DFT results

With PBE0, we obtain for a neutral vacancy on the F sublattice (V_F) in rutile manganous fluoride [#136] (supercell size: 24 atoms) a calculated widest gap near the Fermi level of 2.185 eV, a calculated gap between filled and empty levels of 2.078 eV, a net spin moment of the cell of 1 μB and a largest spin moment on one atom of 4.711 μB. In experiments on undoped MnF2 (rutile, P42/mnm), the band gap is 9.0 eV. With PBE+D3(BJ), we obtain for a two-dimensional (2D) nanosheet of ordered In0.5Ga0.5S [#164] (2 layers thick) an electron affinity of 4.34 eV. With SCAN, we obtain for Mg3ZnSe2S2 [P4/mmm] (remark: doubtful: it includes the strain energy of another functional's geometry) an energy of mixing from Mg3ZnS4 and Mg3ZnSe4 in the Pm-3m structure of 13.51 meV/atom. With PW91, we obtain for a (0001)-oriented slab of tantalum disilicide (around 9 angstroms thick, outermost silicon swapped out for tin) a calculated band gap of 0.00 eV. With LDA, we obtain for Ge-site Al (Al_Ge) (4-fold site) in γ-trigermanium tetranitride [#227] (on 1 of 12 sublattice sites) (remark: doubtful: it includes the strain energy of another functional's geometry) a substitution energy of -0.83 eV. With PET-OMat-S (machine-learned potential), we obtain for Co-site Ni (Ni_Co) in a sheet of NbCoTe2 (niobium cobalt telluride) (on 1 of 8 sublattice sites) a substitution energy of -0.33 eV. Calculations on the (010) surface of CdZnO2 [Cm] (8.6 Å film) with PBE yield an electron affinity of 4.96 eV. Calculations on the (0001) facet of dhcp aluminium (film 11.6 angstroms in thickness) with PBE+D3 yield a density of states within about 0.2 eV of the Fermi level of 0.465 states/eV per atom.